Calculated properties

Compound & Theory & Single-crystal elastic constant C33 [GPa] & Single-crystal elastic constant C44 [GPa] & Single-crystal elastic constant C66 [GPa] \\
\hline
gillespite (FeBaSi4O10) & revTPSS & 87.8 & 16.0 & 41.8 \\